DFT results

the surface reaction CH₃NCHC_ads → CH₂NCHC_ads + H_ads on CoSi(100), Co/Si termination was studied in r2SCAN+rVV10//rev-vdW-DF2 (remark: not checked against measurements; the slab's lower magnetic state isn't used), where its reaction energy (each species adsorbed separately) equals 0.88 eV.
An O atom (bonded to 1 Ga and 3 Zn; 2.64 Å from the defect) at an O vacancy holding one H (charge -1; as H on metal; the missing O was bonded to 1 In, 1 Ga and 2 Zn; nearest metals Zn at 1.8 Å, In at 2.0 Å, Ga at 2.2 Å, Zn at 2.3 Å and In at 3.4 Å) in a-InGaZnO₄ (cooling rate 270 K/ps) was studied in r2SCAN (remark: not checked against measurements; a learned potential made the glass; it may ionize in a larger cell; metals trap two of the electrons, and in HSE06 such forms are almost never as stable as charge +1; includes a lasting rearrangement of the glass; without the cell's charged background, about 0.2 eV higher per unit of positive charge; with the core hole its sign may differ), where its initial-state O 1s binding-energy shift (relative to its element's mean in the defect-free film) equals -0.05 eV and its initial-state O 1s binding-energy shift (relative to the same atom without the defect) equals -0.29 eV.
The reaction CF3C2H4SH → C3H4F3S* + H* (by S-H scission) on a-HfO₂ slab with 6.7 surface OH per nm² (1.19 nm² cell, gas at 10 Pa) was studied in transition-state theory on ωB97M-V//r2SCAN+rVV10 (remark: r2SCAN+rVV10 missed its lab check on sticking probabilities; one patch of a glass that a learned potential made; with estimated vibrations), where its log10 of the rate constant of the reaction from the adsorbed state in s⁻¹ (250 °C) equals 11.7.
the gas-phase reaction ReCl(CO)5 → ReCl(CO)4 + CO was studied in a collision-limit estimate on r2SCAN-D4//PBE0-D3(BJ) (remark: not checked against measurements), where its log10 of an upper bound on the high-pressure rate constant in s⁻¹ (200 °C) equals 3.8, its log10 of an upper bound on the high-pressure rate constant in s⁻¹ (300 °C) equals 6.4 and its log10 of an upper bound on the high-pressure rate constant in s⁻¹ (400 °C) equals 8.1.
Within r2SCAN, the (410) symmetric tilt boundary between bcc Nb grains with a Σ17 misorientation about [001] (remark: not checked against measurements) is found to have a work of cleaving the perfect crystal on the boundary's planes of 4.91 J/m².
Within CCSD(T)//PBE0-D3(BJ), the gas-phase reaction IrO2 → Ir + O2 (remark: the same calculation in ωB97M-V missed its lab check on main-group barriers; the saddle lies below the separated products; a large T1 diagnostic; the program warned about an electronic state) is found to have an activation enthalpy at 298 K (one step) of 461.8 kJ/mol.
Within scalar-relativistic ωB97M-V, a pair of neutral Nb and Ru atoms in vacuum (lowest electronic state found, relative to the separate atoms) (remark: not checked against measurements) is found to have an interaction energy (1.3 Å apart) of 33.07 eV, an interaction energy (1.4 Å apart) of 16.91 eV, an interaction energy (1.5 Å apart) of 7.191 eV, an interaction energy (1.6 Å apart) of 1.399 eV, an interaction energy (1.8 Å apart) of -3.334 eV and an interaction energy (2 Å apart) of -3.827 eV.
Within rev-vdW-DF2//r2SCAN+rVV10, 3-hexyne adsorbed on native copper oxide modeled as Cu₂O(100) with 5.6 bridging OH nm⁻² (1.43 nm² cell) (remark: not checked against measurements) is found to have a molecular adsorption energy (negative if bound) of -0.64 eV.
Within r2SCAN, interstitial H in zinc-blende CdTe (space group F-43m) (charge +1, C3v symmetry, local vibrational mode: the highest of 2, mainly a stretch of Te-H) is found to have a harmonic wavenumber of 2008 cm-1, a harmonic wavenumber (64-site cell, one k-point) of 2018 cm-1 and a harmonic wavenumber (D in place of the defect's H) of 1425 cm-1.
The model's only W atom bonded to eight W, one Hf and one O in the electrode in a stack of W(110)/a-HfO₂/W(110) stack with 6.2 extra O atoms per nm² was studied in PBEsol on r2SCAN geometries (remark: atoms' shifts narrowly missed their lab check; one small model of the interface; the stack has a lower, rebuilt form), where its initial-state W 4f binding-energy shift (relative to the mean line inside the electrode) equals -0.26 eV.
a single Sn adatom on a MoS₂ monolayer was studied in HSE06//r2SCAN+rVV10 (remark: the same calculation in r2SCAN+rVV10 missed its lab check on barriers; functionals disagree on its spin), where its hopping diffusion barrier in the easiest direction equals 0.177 eV.
the [GaF₆]³⁻ trianion in the aqueous phase (octahedral, singlet) was studied in B3LYP-D4/C-PCM with no outer waters, where its bond length from Ga to F equals 1.945 Å.
A P dopant on a C site in 4H-SiC (space group P6₃mc, no. 186) (4H polytype, charge +1, on the C site with 4 Si at 1.89 Å, atom: Si with 3 C at 1.85 Å and 1 P at 2.15 Å, 2.1 Å from the defect) was studied in r2SCAN, where its Bader charge of Si (ground state) equals 2.69 e and its change in the Bader charge of Si (from the perfect crystal) equals -0.05 e.
Within rev-vdW-DF2//r2SCAN+rVV10, the reaction Ru(EtCp)2 → C14H17Ru* + H* (by C-H scission; Ru(EtCp)2 = bis(ethylcyclopentadienyl)ruthenium) at a full inhibitor layer of isopropanol (bound by iPrOH → C3H7O* + ½ H2; 3.8 per nm²), less one molecule per cell, on bare (0001) face of ruthenium (1.57 nm² cell) (remark: not checked against measurements; the inhibitors move aside, over an unknown barrier) is found to have a reaction energy (from the separated reactants to the adsorbed products) of 0.29 eV.
the aqueous cleavage of the Si-O bond of Si(CH2SiH3)(OH)2-OSiH3 (a cluster model of a low-k film or a silane's monolayer) by HF2⁻ (3 further explicit waters, etchant at 1 mol/L, an alternative to the lowest path found, associative path) was studied in ωB97M-V/C-PCM//B3LYP-D4 (remark: this method missed its lab check), where its Gibbs energy barrier at 25 °C (largest rise from the reactants or any minimum reached first) equals 83.5 kJ/mol.
Within harmonic transition-state theory on RPBE//rev-vdW-DF2, the reaction H2* + F* → HF* + H* on Si-terminated MnP-type RhSi(011) (axes b < a < c) (remark: a lower path, on which other bonds change too, may exist) is found to have a log10 of the forward rate constant in s⁻¹ (200 °C, per site at unit coverages) of -7.4, a log10 of the forward rate constant in s⁻¹ (300 °C, per site at unit coverages) of -4.5, a log10 of the forward rate constant in s⁻¹ (400 °C, per site at unit coverages) of -2.5 and a log10 of the backward rate constant in s⁻¹ (300 °C, per site at unit coverages) of 6.8.
Within r2SCAN+rVV10, the reaction Ru(tmm)(CO)3 → Ru(tmm)(CO)2* + CO (Ru(tmm)(CO)3 = tricarbonyl(trimethylenemethane)ruthenium) at a full inhibitor layer of CF3COOH (bound by CF3COOH + NH2* → C2O2F3* + NH3; 3.4 per nm²), less one molecule per cell, on a-Si₃N₄ with 4.3 NH₂/nm² and 4.3 NH/nm² (1.16 nm² cell) (remark: an unconfirmed saddle; one patch of a glass that a learned potential made; the slab has a lower form) is found to have a reacting Ru-N distance at the transition state of 2.94 Å and a reacting Ru-C distance at the transition state of 2.73 Å.
Within PBE0-D3(BJ), the gas-phase reaction Al(EtCp)(CH3)2 → Al(CH3)3 + cyclo[C(CH2)CHCHCHCH] (remark: not checked against measurements) is found to have a reaction enthalpy at 298 K of 166.9 kJ/mol and a reaction entropy at 298 K and 1 bar of 184 J/(mol K).
Within one-shot HSE06 on r2SCAN+rVV10 orbitals and geometries, the 4-cation-layer rutile (P42/mnm) TiO₂(110) slab in vacuum (2×1 cell, with 4 H2O taken up on each face per 38 Å² cell) (remark: not checked against measurements; some molecules are loosely bound and turn easily; sensitive to the arrangement of H; one-shot gaps come out too wide in this compound; the k-mesh can miss a band edge) is found to have an electron affinity (from the bulk band edge, mean of both faces) of 3.31 eV.
Within r2SCAN+rVV10//rev-vdW-DF2, the orthorhombic Rh₂Si (101) surface (space group Pnma, no. 62) (outer planes as cut: Si/Rh/Rh/Rh at depths of 0.0/0.2/0.5/0.7 Å, number 1 by rising energy of 2 such terminations, which differ deeper down, axes: 5.5 × 3.9 × 7.4 Å) (remark: not checked against measurements) is found to have a work function of 4.86 eV.
An As dopant on an Al site in alpha-Al₂O₃ (charge +1, spin 1/2, about C3 symmetry, nucleus: Al with 6 O at 1.82 to 1.99 Å, 2.86 Å from the atom with the most spin, mean of 3 alike) was studied in DD-PBE0 on HSE06 geometries (remark: this charge is never the stable one; the isotropic part lacks core polarization), where its isotropic ²⁷Al hyperfine coupling a equals -5.17 MHz and its axial ²⁷Al hyperfine coupling b (A∥ = a + 2b) equals 0.41 MHz.
An O atom (bonded to 4 In; 3.23 Å from the defect) at an O vacancy holding one H (charge -1; as H on metal; the missing O was bonded to 2 In and 1 Ga; nearest metals In at 1.8 Å, In at 2.2 Å, Ga at 2.9 Å, Ga at 3.2 Å and Ga at 3.2 Å) in a-InGaO (In:Ga = 2:1) was studied in r2SCAN (remark: such values missed their lab check; a learned potential made the glass; it may ionize in a larger cell; metals trap two of the electrons, and in HSE06 such forms are almost never as stable as charge +1), where its quadrupole coupling C_Q of ¹⁷O equals 2.03 MHz and its field-gradient asymmetry η equals 0.70.
Within B2GP-PLYP-D3(BJ)//ωB97X-D3(BJ), Br atom loss from gaseous GeH₃Br to form GeH₃ (remark: not checked against measurements) is found to have a bond dissociation energy at 0 K of 3.50 eV.
Ni solute at the Cu Σ5(210)[001] STGB (fcc) (substituting for Cu, 3.5 solute atoms per nm²) was studied in LAK + Landauer transport (remark: the same calculation in r2SCAN missed its lab check on pure metals' clean boundaries; the solute hardly binds there; the solute's site lies off the boundary plane), where its specific resistance added to the clean boundary's equals 0.052 fΩ m², its specific resistance equals 0.198 fΩ m², its mean electron reflection probability equals 18.6 % and its Landauer conductance per area equals 0.9401 ×10¹⁵ S/m².